| formula | space group | case | theory | remark | result |
|---|---|---|---|---|---|
| β-gallium oxide | - | migration of the N_O–V_O pair, singly positive | RPA+ on r²SCAN's orbitals | this method missed its lab check | Em along [0 1 0] 2.34 eV |
| bixbyite indium oxide | Ia-3 | Sb hopping between interstitial positions, triply positive | r2SCAN | In r2SCAN a form with the displaced host atom further from the guest, or the host further rearranged, lies up to 0.4 eV below the lowest compact form | ΔEm for 3D migration 1.33 eV |
| 4H-silicon carbide | - | Ga hopping between interstitial positions, triply positive | r2SCAN | this method missed its lab check | hopping barrier within the (0 0 1) plane 1.61 eV |
| ordered zinc-blende Si0.5Ge0.5 | - | B hopping between interstitial positions, singly negative | RPA+ on HSE06's orbitals | The program warned of gap_may_close | ΔEm for three-dimensional migration 0.77 eV |
| diamond-cubic silicon | - | Al hopping between interstitial positions, singly positive | RPA+ on HSE06's orbitals | The program warned of gap_may_close | Em (at least along [1 0 -1]) 1.22 eV |
| corundum alumina | - | Ta hopping between interstitial positions, doubly positive, unpaired electrons: 1 | RPA+ on HSE06's orbitals | this method missed its lab check | Em along [0 0 1] 2.95 eV |
| zircon-type hafnium silicate | I4_1/amd | In hopping between interstitial positions, singly positive | r2SCAN | - | Em along [0 0 1] 0.17 eV; upper limit on E_mig for 3D diffusion 1.64 eV |
| zinc-blende gallium phosphide | - | Li hopping between interstitial positions, singly positive | r2SCAN | - | ΔEm for three-dimensional migration 0.65 eV |
| anatase titanium dioxide | I4_1/amd | migration of the Ta_Ti–V_Ti pair, triply negative | HSE06 | The r2SCAN search in 96 sites also met a path whose top is at only about 2.3 eV | Em along [1 0 0] 2.96 eV; highest TS energy among impurity hops 2.08 eV |
| wurtzite gallium nitride | - | Cu hopping between interstitial positions, singly positive | RPA+ on HSE06's orbitals | this method missed its lab check | hopping barrier within the (0 0 1) plane 0.80 eV |
| bixbyite scandium oxide | Ia-3 | P hopping between interstitial positions, net charge +5 | HSE06 | r2SCAN's barrier changed by -0.66 eV from the smaller supercell to the larger, so it may not be converged in the cell's size | ΔEm for 3D migration 2.33 eV |
| ZnTe | - | Co migration by the interstitial mechanism, zinc-blende, charge +1, unpaired electrons: 2 | r2SCAN | The search reached its limit of time before it had tried every likely hop, so a lower path is likelier than usual; this method missed its lab check | ΔEm for three-dimensional migration 0.35 eV |
| wurtzite zinc oxide | P6_3mc | As hopping between interstitial positions, triply positive | r2SCAN | In r2SCAN a form with the displaced host atom further from the guest, or the host further rearranged, lies up to 0.4 eV below the lowest compact form | barrier to migration along the (0 0 1) plane 0.90 eV; upper limit on E_mig for 3D diffusion 1.13 eV |
| InGaZnO4 | P2/m | La migration by the interstitial mechanism, ordered crystalline, charge +3 | r2SCAN | In r2SCAN another form that isn't compact lies up to 0.5 eV below the one that the barrier counts from | Em along [0 1 0] 2.02 eV; upper bound on the migration barrier in the (1 0 -1) plane 2.49 eV; upper limit on E_mig for 3D diffusion 2.70 eV |
| monoclinic hafnium oxide | P2_1/c | Ar hopping between interstitial positions, net charge 0 | HSE06 | - | barrier to migration along the (1 0 0) plane 2.53 eV |
| zinc-blende indium phosphide | F-43m | migration of the S_P–V_P pair, doubly positive | HSE06 | The guest and the vacancy have formal charges of one sign, so they may repel, and be kept together only by the definition | ΔEm for 3D migration 2.39 eV |
| zinc-blende aluminum arsenide | - | O hopping between interstitial positions, doubly negative | RPA+ on HSE06's orbitals | - | ΔEm for three-dimensional migration 2.48 eV |
| BN | - | Fe migration by the interstitial mechanism, zinc-blende, charge +2 | CCSD(T) embedded in RPA+ | At the highest saddle the closed shell isn't the lowest electronic state; this method missed its lab check | ΔEm for three-dimensional migration 3.72 eV |
| zinc-blende ZnS | F-43m | Cl hopping between interstitial positions, singly negative | HSE06 | - | ΔEm for 3D migration 0.41 eV |
| HfZrO4 | Pc | Fe migration by the interstitial mechanism, ordered ferroelectric, charge +3, unpaired electrons: 1 | r2SCAN | If the spin changes on the way, to 3 unpaired electrons, the barrier in r2SCAN in the smaller cell could be as low as 2.37 eV; If the spin changes on the way, to 5 unpaired electrons, the barrier in r2SCAN could be as low as 2.23 eV; If the spin changes on the way, to 5 unpaired electrons, the barrier in HSE06 could be as low as 2.06 eV | Em along [1 0 0] 3.12 eV; upper bound on the migration barrier in the (0 1 0) plane 3.44 eV |
| weberite-type La3TaO7 | Cmcm | vacancy-mediated La self-diffusion, ion charge: 3, path: the easiest | r²SCAN on a learned potential's paths | - | migration energy ΔEm 1.77 eV |
| rhombohedral lithium tantalate | R3c | Ru hopping between interstitial positions, net charge +4, unpaired electrons: 2 | HSE06 | In r2SCAN the search met a form with two or more host atoms on other elements' sites, 1.9 eV under the path's top | ΔEm for 3D migration 3.19 eV |
| ZrO2 | - | F migration by the vacancy mechanism, monoclinic, on O's site, paired with a vacancy of O, charge +1 | RPA+ on r²SCAN's orbitals | this method missed its lab check | hopping barrier within the (1 0 0) plane 2.57 eV |
| wurtzite aluminum nitride | - | In hopping between interstitial positions, singly positive | RPA+ on HSE06's orbitals | r2SCAN's barrier changed by +0.47 eV from the smaller supercell to the larger, so it may not be converged in the cell's size; r2SCAN's value in the smaller cell, where this and the later corrections are taken, differs from the larger cell's by 0.49 eV; this method missed its lab check | hopping barrier within the (0 0 1) plane 0.49 eV |
| La2O3 | P-3m1 | B migration by the vacancy mechanism, hexagonal, on La's site, paired with a vacancy of La, charge -3 | HSE06 | - | barrier to migration along the (0 0 1) plane 1.64 eV; highest TS energy among impurity hops 1.53 eV |
| zinc-blende ZnSe | - | Br hopping between interstitial positions, singly positive | HSE06 | this method missed its lab check | ΔEm for three-dimensional migration 0.68 eV |